Simulation summary

formula; space group; case; method; remark; result
BiRu₂AsO₆; R3; -1% (0001) biaxial strain; MACE-MPA-0 (machine-learned potential); doubtful: it relaxed to a cell whose proportions differ from the given one's by over 8%; "energy relative to the unstrained cell 1.257 meV/atom; mean in-plane stress, positive in tension -1.495 GPa"
SrRuO₃; I4/mcm; (001) biaxial strain, ε∥ = +1.5%, ε⊥ = 0; PET-OMat-S (machine-learned potential); -; "energy relative to the unstrained cell 5.765 meV/atom; mean in-plane stress, positive in tension 4.778 GPa"
Hf2Zr3Ti2N7; C2/m; -1% uniaxial strain along [001]; SevenNet-0 (machine-learned potential); -; "energy relative to the unstrained cell 1.131 meV/atom; uniaxial stress, positive in tension -3.207 GPa"
InSe; -; free-standing 2D crystal, uniaxially strained in-plane by +2.4%, normal to a shortest lattice vector, remaining dimensions unchanged; DFT-PBE; -; "energy relative to the unstrained cell 2.599 meV/atom; uniaxial stress, positive in tension 1.161 N/m"